Rb2SiS3 in C2/m | phonons at Γ and the response to a field (r²SCAN) | εs (AMSET input) 6.9 | effective polar optical phonon energy 19 meV
rock-salt yttrium bismuthide in Fm-3m, #225, (100) slab | DFT (r2SCAN) | workfunction 4.0 eV